Computed values

With DFT (r2SCAN), we obtain for Mg2InO4 (P1) (remark: the magnetic order is undecided) a largest atomic moment of 0.39 μB, a magnetisation of 0.05 T and a lead of parallel spins over the best other order of 0.0 meV per magnetic atom.
Calculations on MgRu2O8 (P1) with r2SCAN+rVV10 yield a largest atomic moment of 0.69 μB, a magnetisation of 0.13 T and a lead of parallel spins over the best other order of 5 meV per magnetic atom.